DFT results

formula, system, method, remark, gallium-71 quadrupolar coupling C_Q [MHz], η (EFG)
a-InGaZnO4 obtained at a quenching rate of 3 K ps⁻¹, "Ga atom (bonded to 4 O; 3.16 Å from the defect) at interstitial H (charge -1; as H on metal; nearest metals Zn at 1.6 Å, Zn at 1.9 Å, In at 2.5 Å, Zn at 2.7 Å and In at 2.8 Å)", r2SCAN meta-GGA, such values missed their lab check; a learned potential made the glass; usually not the lowest form at this charge; includes a lasting rearrangement of the glass, 10.8, 0.59